{"compound": "reaction Ni(tmeda)Cl* + AlH(CH3)2Cl* → Ni(tmeda)(CH3)Cl* + AlH(CH3)Cl* on Al-terminated NiAl(100)", "system": "tmeda: tetramethylethylenediamine", "method": "RPBE//rev-vdW-DF2", "remark": "a bond is so stretched that an adsorbate may be little more than its pieces; only an estimate, as no saddle converged", "reaction barrier referenced to the separately adsorbed reactants [eV]": 1.23}
{"compound": "AlN(0001), with OH on three in four of the top Al atoms and H2O on the rest", "system": "Hf atom (in C8H26HfN4; bonded to 4 N, and to O of the surface) of reacted Hf(NMe2)4 (turned into C8H26HfN4 (with H2 from the slab, on O)), coverage 1.00 per nm²", "method": "r²SCAN ΔSCF on r²SCAN+rVV10 geometries", "remark": "not checked against measurements; the slab has an unscreened polarization field; the surface is metastable, as it has a lower form; other products may be lower; less sure for a transition metal in a compound", "Hf 4f7/2 chemical shift ΔE_B relative to Hf with 4 N nearest neighbours in Hf(NMe2)4 vapour [eV]": 1.79, "ΔE_IS(Hf 4f7/2) relative to Hf bonded to 4 N in gaseous Hf(NMe2)4 [eV]": 2.69, "ΔBE_FS of Hf 4f7/2 relative to Hf bonded to 4 N in gaseous Hf(NMe2)4 [eV]": -0.90}
{"compound": "α-quartz SiO2", "space_group": "P3221", "system": "C on O's site next to a vacancy of O, net spin 2 μB at charge 0 and 1 μB at charge -1", "method": "HSE06", "remark": "the spin is unsure; from an extrapolated curve; such barriers missed their lab check, and real ones can be far lower", "ΔE_b for electron capture, q = 0 (classical, from potential energy curves along the configuration coordinate) [eV]": 1.07}
{"compound": "F-43m ZnSe host with indium incorporated at 1.56% of the zinc lattice positions (3.4×10²⁰ cm⁻³)", "system": "periodic array of neutral dopants, at the undoped r2SCAN lattice, no spin-orbit coupling", "method": "TASK on r²SCAN geometries", "remark": "not checked against measurements; its carriers are neither clearly free nor bound", "v_doped/v_undoped (conduction band velocity, supercell folding corrected, at the filling level for one electron per dopant)": 0.90, "Bloch spectral weight of the unfolded CB where E_F would lie if each dopant donated one electron [%]": 78, "relative In weight in conduction-band states at the one-electron-per-dopant filling level [%]": 8.9, "pre-doping CB weight on the replaced atom at E_F for 1 e⁻ per dopant [%]": 0.7}
{"compound": "fluorinated C-type Y₂O₃(111), 9.3 F per nm²", "system": "etch step *YF3 + HF(g) → *YF3-F + H (on 1 O), where F is shared with Y (HF splitting its H-F bond), 1.94 nm² cell", "method": "transition-state theory on rev-vdW-DF2//r²SCAN+rVV10", "remark": "not checked against measurements; the surface has many forms, and lower ones may exist", "log10(r/s⁻¹) for barrier crossing per vacant site from the gas at 1 Torr and 250 °C": 0.0, "log10(r/s⁻¹) for barrier crossing per vacant site from the gas at 1 Torr and 600 °C": 1.1, "log10 of the rate constant in s⁻¹ for reaction from the adsorbed state at 25 °C": -4.8, "log10 of the rate constant in s⁻¹ for reaction from the adsorbed state at 250 °C": 2.8, "log10 of the rate constant in s⁻¹ for reaction from the adsorbed state at 600 °C": 6.9}
{"compound": "PtAl₂", "space_group": "Fm3̄m, cubic", "system": "vacancy-mediated W diffusion, on Al's site, paired with a vacancy of Al", "method": "optB86b-vdW on r²SCAN geometries", "remark": "not checked against measurements", "E_b(solute–vacancy), with E_b > 0 for attraction [eV]": 0.01}
{"compound": "intergranular diffusion of Si along the Σ13 (510)[001] symmetric tilt grain boundary of bcc W", "method": "r²SCAN", "remark": "this method missed its lab check; may depend on the cell's width", "E_m(Si_W–V_W) along [001] [eV]": 2.58, "E_m of the Si interstitial/interstitialcy along [15̄0] [eV]": 5.48}
{"compound": "substitutional nitrogen (N_O) with additional hydrogen near the a-HfO₂/a-In₂O₃ heterointerface", "system": "5.5 Å into the amorphous In2O3 from interface 1", "method": "HSE06", "remark": "one site in one model; the passivant doesn't stay bonded at the defect", "total spin magnetisation in charge state +1 [μ_B]": 1, "largest atomic Hirshfeld spin population, on N, charge state +1 [μ_B]": 0.83}
{"compound": "adsorbate-free wurtzite-structure ZnO(101̄0)", "system": "ordered monolayer of the carboxylic acid C7HF5O2 (R-COOH → RCOO* + H*, R = pentafluorophenyl, H* on a surface anion), 2.39 molecules per nm², 2 per cell", "method": "rev-vdW-DF2", "remark": "this kind of calculation missed its lab check; such changes were mostly too negative", "coating-induced work function change Δφ from the vacuum level shift under flat-band conditions [eV]": -0.12}
{"compound": "amorphous 1:4:1 indium-gallium-zinc oxide", "system": "Ga atom (bonded to 5 O at 1.86 to 2.09 Å), defect-free, quenched sample 6", "method": "r²SCAN with semicore states", "remark": "such values missed their lab check; a learned potential made the glass", "⁷¹Ga quadrupole coupling constant (C_Q) [MHz]": 21.2}
{"compound": "insertion reaction VCl₄ + SiF₂ → V(SiClF₂)Cl₃ in the gas phase", "method": "transition-state theory with Eckart tunneling on ωB97M-V//ωB97X-D3(BJ)", "remark": "this method missed its lab check on rates; overstated, as the saddle lies below the reactants; may be far slower at low pressure", "log10 of the high-pressure-limit rate constant (cm³ molecule⁻¹ s⁻¹) at 100 °C": -13.5, "log10 of the high-pressure-limit rate constant (cm³ molecule⁻¹ s⁻¹) at 200 °C": -13.6, "log10 of the high-pressure-limit rate constant (cm³ molecule⁻¹ s⁻¹) at 300 °C": -13.6, "log10 of the high-pressure-limit rate constant (cm³ molecule⁻¹ s⁻¹) at 400 °C": -13.6}
{"compound": "HF₂⁻-mediated Mo–O bond scission in the MoO₃ model cluster MoO₂(OH)-OMoO₂OH in water", "system": "6 further explicit waters, etchant at 1 mol/L, a path on which the metal first binds the new group", "method": "ωB97M-V/SMD//B3LYP-D4", "remark": "this method missed its lab check; the metal has fewer neighbors than in many solids, so may react far more easily than its film; the metal may hold too few waters; ωB97M-V's barriers on metals are below measured ones; forms with a further bridge, which can be much lower, were left out", "Gibbs free energy of activation ΔG‡ at 25 °C for the greatest climb from the reactants or any previously reached minimum [kJ/mol]": 29.6, "log₁₀(k_TST/s⁻¹) per bond (25 °C, [etchant] = 1 M)": 7.6}
{"compound": "reactant complex of the gas-phase abstraction Ru(dmbd)(CO)3 + Br → Ru(CH3C(CH2)C(CH2)CH2)(CO)3 + HBr", "system": "doublet; dmbd: 2,3-dimethylbutadiene", "method": "ωB97M-V//ωB97X-D3(BJ)", "remark": "not checked against measurements", "enthalpy relative to the separated reactants at 298 K [kJ/mol]": -83.7}
{"compound": "monolayer ZrSSe on monolayer ZrS₂, S-Zr-Se from the bottom, in the stacking halfway between AbC AcB and AbC BaC", "system": "sites lettered from the bottom, anions in capitals, strained to a common lattice", "method": "HSE06-D3(BJ) on r²SCAN+rVV10 geometries", "remark": "not checked against measurements", "electrostatic potential step Δφ across the slab (vacuum above minus below) [mV]": -42.9}
{"compound": "tetragonal SrTiO₃", "system": "Au(Ti), net spin 1 μB at charge 0 and 0 μB at charge -1", "method": "HSE06 + one-dimensional multiphonon theory", "remark": "one charge is never the lowest (negative U); depends on the cell's size; may include a distortion of the host itself; such values missed their lab check badly, and real capture can be far faster", "σ_n (direct multiphonon, 300 K, q = 0) [cm²]": 1.3e-15, "σ_n (direct multiphonon, 150 K, q = 0) [cm²]": 1.5e-15, "σ_n (direct multiphonon, 450 K, q = 0) [cm²]": 1.2e-15, "C_n (300 K, direct multiphonon capture, defect charge q = 0 before capture) [cm³/s]": 1.5e-08, "activation energy of the electron capture cross-section near 300 K, charge state 0 [eV]": -0.01}
{"compound": "H/Si(111) at 1 ML on top Si sites with 7.8 H atoms per nm² swapped for F", "system": "one impact of a neutral 50 eV Ar atom, incident along the normal, on a line that passes 1.72 Å from F 1.6 Å above the top and 1.72 Å from Si at the top, slab at 0 K, depths below the host's highest atom, negative above it", "method": "r²SCAN molecular dynamics", "remark": "one trajectory, not a mean", "ΔE_pot(t = 0.8 fs) [eV]": -0.02, "ΔE_pot(t = 5 fs) [eV]": 0.07, "ΔE_pot(t = 9.2 fs) [eV]": 0.75, "ΔE_pot(t = 13.4 fs) [eV]": 2.72, "ΔE_pot(t = 17.7 fs) [eV]": 4.43, "ΔE_pot(t = 22.1 fs) [eV]": 7.23}